## Mg2Pb2SSe3 (space group P3m1), on the lattice of Mg2Hg2SSe3
rVV10 results
theoretical energy gap: 0.5 eV

## trigonal Cu₂Al₃ (space group P-3m1), +3.6% shear strain between [11-20] and [0001]
DFT-HSE06 results
theoretical energy gap: 0.0 eV